initially bare TiN(100), then modified (N replaced by 2 O: 8.4 per nm²), recoil ejection of O from the surface, kick along the outward normal to the O atom, which has 2 O-Ti bonds to the surface and is outermost, 0.71 nm² cell at 0 K, one trajectory after a recoil of 11.01 eV by r2SCAN molecular dynamics → force pulling the O back (at 57.23 fs) 0.35 eV/Å